Simulation summary

formula	case	functional	remark	total net spin on hafnium atoms [electrons]	total net spin on oxygen atoms [electrons]	total net spin on tungsten atoms [electrons]
monoclinic hafnium oxide	W_Hf, q = -2, S = 1, approximate C1 symmetry	DD-PBE0 on HSE06 geometries	this charge is never the stable one	0.03	0.42	1.54